Simulation summary

formula; symmetry; system; method; remark; defect formation energy [eV]
monoclinic YHf5N6; No. 12; V_{Hf}^0 defect (site 2 of 3), 36-atom supercell, elemental reference states; HSE; doubtful: it includes the strain energy of another functional's geometry; 1.62
monoclinic Ga7PAs6; No. 8; V_{Ga}^0 defect (site 6 of 7), 42-atom supercell, elemental reference states; HSE; doubtful: it includes the strain energy of another functional's geometry; 4.29
monoclinic Pb4Sn3S5Se2; No. 8; S_{Pb}^0 defect (site 1 of 4), 42-atom supercell, elemental reference states; DFT-LDA; doubtful: it includes the strain energy of another functional's geometry; 1.87
monoclinic Co6AgCu; No. 12; Ag_{Co}^0 defect (next to 3 Ag, 8 Co and 1 Cu), 32-atom supercell, elemental reference states; GGA-PBEsol; -; 0.53
Cd2Zn4S3Te3; P3m1; neutral S vacancy (next to 4 Zn), 48-atom cell, from the pure elements; PET-MAD-S 1.6 (machine-learned potential); -; 3.60
Hf2TiSi2; P4/mbm; neutral Ti vacancy, 30-atom cell, from the pure elements; rev-vdW-DF2; doubtful: it includes the strain energy of another functional's geometry; 3.19
rhombohedral CdHg3Se3Te; No. 160; V_{Cd}^0 defect, 32-atom supercell, elemental reference states; r²SCAN+D3(BJ); doubtful; 2.60
TaSnS2Se2; P-3m1; neutral Sn-on-Ta antisite, 24-atom cell, from the pure elements; MACE-MPA-0 (machine-learned potential); doubtful: it includes the strain energy of another functional's geometry; 1.78
monoclinic Al3As2Sb; No. 6; V_{As}^0 defect (site 4 of 4), 48-atom supercell, elemental reference states; GGA-PBEsol; doubtful; 3.78
tetragonal W2IrCo; No. 123; V_{Ir}^0 defect, 32-atom supercell, elemental reference states; HSE; doubtful: it includes the strain energy of another functional's geometry; 4.90
orthorhombic Sc3CoAg2; No. 65; V_{Ag}^0 defect (next to 6 Ag and 8 Sc), 36-atom supercell, elemental reference states; r²SCAN+rVV10; -; 1.46
monoclinic RbTlS; No. 12; V_{Tl}^0 defect, 36-atom supercell, elemental reference states; vdW-DF-cx; doubtful: it includes the strain energy of another functional's geometry; 1.44